First-principles data

We ran DFT-r2SCAN on tetragonal KGdRu3Si2As (space group P4/nmm) (remark: the magnetic order is undecided) and found that its magnetic moment per atom is 0.9 Bohr magnetons per atom.

We ran DFT-r2SCAN on the (10-10) surface of LiSiB (space group P63mc) and found that its electron work function is 2.3 eV.